TaSiC2(11-20) slab [#160], slab thickness = 8.0 Å; PBE (remark: doubtful: it includes the strain energy of another functional's geometry); surface energy: 1.98 J/m^2
HfTa2Mo2C5 [C2/m], (110) surface, 5.9 Å film; MACE-MPA-0 (machine-learned potential); surface energy: 2.71 J/m^2
Ni(1 1 1) slab, slab thickness = 18.0 Å; PBE (remark: doubtful: it includes the strain energy of another functional's geometry); surface energy: 1.94 J/m^2; vs experimental value: Ni (Fm-3m): mean surface energy 1.82 J/m²
NiPd(11-20) slab [#187], slab thickness = 6.6 Å; PBEsol; surface energy: 1.94 J/m^2
GaCsS2-mC16(1 0 0) slab, slab thickness = 10.7 Å; PBE+D3(BJ) (remark: doubtful: it includes the strain energy of another functional's geometry); surface energy: 0.29 J/m^2
Ag [Fm-3m], (111) surface, 9.6 Å film; EAM (force field); surface energy: 0.91 J/m^2; vs experimental value: Ag (Fm-3m): mean surface energy 1.14 J/m² (crystal-vapor)
Al2NP(11-20) slab [#160], slab thickness = 6.9 Å; PET-OMAD-S (machine-learned potential); surface energy: 0.63 J/m^2
hcp Cu(0001) slab, slab thickness = 10.3 Å; EAM (force field); surface energy: 1.17 J/m^2; vs experimental value: Cu (Fm-3m): mean surface energy 1.6 J/m² (just below melting point, approximate)